First-principles data

DFT (r2SCAN) run on L12 LaPd3 in Pm-3m, (111) surface, 9.6 Å film finished: E_vac − EF = 3.48 eV
DFT (LDA) run on nickel monosilicide, (001)-oriented slab, slab thickness of about 8 Å finished: E_vac − EF = 4.47 eV
DFT (LDA) run on (010) WSiGe surface in Cmmm, orthorhombic, 8.0 Å thick layer finished: E_vac − EF = 4.60 eV
DFT (LDA) run on TaSSe in R3m, sheet, 1 layer (remark: doubtful) finished: E_vac − EF = 6.04 eV